Calculated properties

compound  space group  case  theory  result
AgNiS2  P63/mmc  -  r²SCAN  mean density of states in a window of roughly ±0.2 eV centred on EF 0.655 states/eV per atom
(11-20) BaPdO3 surface  P6_3mc, hexagonal  11.3 Å thick  HSE  computed bandgap 2.9 eV